First-principles data

O vacancy with 2 H atoms added near the interface between amorphous Al$_{2}$O$_{3}$ and β-Ga$_{2}$O$_{3}$(-201), 3.1 Å deep in a-Al$_{2}$O$_{3}$, measured from interface 1 by DFT-HSE06 (remark: one site in one model; shallow levels aren't counted; the passivant doesn't stay bonded at the defect; its depth differs with its charge) → stable charge state at E$_{F}$ = VBM of β-Ga$_{2}$O$_{3}$ 4 e, stable charge with the Fermi level at the CBM of β-Ga$_{2}$O$_{3}$ 2 e